Simulation summary

RbYSnCl6 (P312, No. 149) was studied in r2SCAN+rVV10, where its avg. Bader charge (Rb) equals 0.88 e, its avg. Bader charge (Y) equals 2.18 e, its avg. Bader charge (Sn) equals 1.37 e and its avg. Bader charge (Cl) equals -0.74 e.
Within r²SCAN, CrMn2InN (P4/mmm, No. 123) is found to have an E_form of -0.32 eV/atom.